Computed values

A neutral O interstitial in Hf3TaSe8 (P-3m1) (36-atom cell) was studied in r2SCAN meta-GGA, where its density of states within about 0.4 eV of the Fermi energy equals 0.215 states/eV per atom. Within SG4, Al8Ba4Ga6GeSi (No. 121) is found to have an E_f of -0.38 eV atom⁻¹. The (100) surface plane of Ag3GaPd4 (No. 139) (10.4 Å film) was studied in HSEsol, where its density of states within about 0.2 eV of the Fermi energy equals 0.197 states/eV per atom. Within DFT (PBEsol), Hf at the In position (Hf_In) in InTe (No. 225) (1 in 16) is found to have a density of states within about 0.4 eV of the Fermi energy of 0.434 states/eV per atom. Within r²SCAN+rVV10, an ultrathin sheet of GeTe (No. 156) (3 layers) (remark: doubtful) is found to have an IP of 4.85 eV. Within HISS, a neutral K vacancy (site 1 of 2) in RbK2LaI6 (R3) (30-atom cell) is found to have a calculated width of the largest electronic gap close to EF of 4.779 eV, a calculated energy separation between the highest filled and lowest empty states of 0.000 eV, a total magnetization of the cell of 1 μB and a maximum spin magnetic moment on a single atom of 0.188 μB. Within PBEsol+DMFT, Ni substituting for Li (site 1 of 2) in Li2PbF6 (R3) (1 in 8) is found to have a largest persistent d-electron local moment in the paramagnet of 1.919 μB and a largest instantaneous d-shell magnetic moment of 1.942 μB. Cu at the Co position (Cu_Co) in As2CoLa (No. 12) (1 in 8) was studied in r2SCAN meta-GGA (remark: doubtful: the cells may differ in a second way, such as a distortion that only some of them made, so their differences needn't come from the stated change), where its lattice parameter a equals 5.771 Å, its lattice constant b equals 5.772 Å, its lattice parameter c equals 10.31 Å and its volume change per atom equals 1.193 %. Within SCAN+rVV10, Lu at the Ru position (Lu_Ru) (site 1 of 2) in 9R-BaO3Ru (No. 166) (1 in 6) is found to have a density of states within about 0.4 eV of the Fermi energy of 0.588 states/eV per atom. Within PET-MAD-S 1.6 (machine-learned potential), GeLa4Mg3 (No. 123) is found to have an average volume per atom of 30.3 Å3/atom. Within r2SCAN meta-GGA, C2NbTa (No. 164) (remark: doubtful) is found to have a density of states within about 0.4 eV of the Fermi energy of 0.371 states/eV per atom. MgO7Zn6 (No. 44) was studied in PBE0, where its calculated width of the largest electronic gap close to EF equals 3.359 eV and its calculated energy separation between the highest filled and lowest empty states equals 3.359 eV. A sheet of TaWS4 (Pmmn) (1 layer) was studied in rev-vdW-DF2, where its density of states within about 0.2 eV of the Fermi energy equals 0.399 states/eV per atom. Within r²SCAN+rVV10, a neutral O vacancy defect (Vac_O) (1-fold site) in NiO8Re2 (No. 164) (33-atom cell) is found to have a total magnetization of the cell of 6 μB and a maximum spin magnetic moment on a single atom of 1.698 μB. The (110) surface plane of Al2FeRh (No. 123) (8.2 Å film) was studied in BEEF-vdW, where its density of states within about 0.2 eV of the Fermi energy equals 0.637 states/eV per atom, its near-EF spin polarization equals -32.01 % and its maximum spin magnetic moment on a single atom equals 2.147 μB. Within optB88-vdW, Ga at the Si position (Ga_Si) in BNi6Si2 (No. 157) (1 in 6) (remark: doubtful: it includes the strain energy of another functional's geometry) is found to have a substitution energy of 0.51 eV.